Calculated properties

- reaction Ni(tmeda)Cl* + AlH3Cl* → NiH(tmeda)Cl* + AlH2Cl* on Al-terminated Ni2Al3(10-11), tmeda: tetramethylethylenediamine: RPBE//rev-vdW-DF2 (remark: this method puts whole depositions too far uphill) reaction energy for separately adsorbed reactants and products 0.09 eV
- single Sn adatom at a close-packed step of Nb(110): transition-state theory on PBEsol (remark: the same calculation in r2SCAN+rVV10 missed its lab check on barriers) step-down hop rate per path at 25 °C 0.00022 s⁻¹, step-down hop rate per path at 100 °C 0.36 s⁻¹, step-down hop rate per path at 250 °C 1600 s⁻¹, step-down hop rate per path at 400 °C 170000 s⁻¹
- bare Ge(100) p(2×2) surface with tilted dimers, C atom (bonded to 3 H and C) of intact adsorbed Pt(MeCp)Me3, coverage 0.78 per nm²: r2SCAN ΔSCF on r2SCAN+rVV10 geometries (remark: its lab check passed, but had no case like this; partly dissociated, with a bond stretched by over 18%; at best metastable, as a reacted form is lower) C 1s BE (vs. E_vac of the adsorbate-free surface, one-point calibration to experiment) 289.83 eV
- Zn(C₂H₅)₂ adsorbed on the (110) face of molybdenum already covered with 2.3 cyclopentadienyl ligands per square nanometer, 1.75 nm² cell: RPBE//rev-vdW-DF2 (remark: the same calculation in rev-vdW-DF2 missed its lab check on clean surfaces) adsorption energy E_ads (negative = bound) 0.29 eV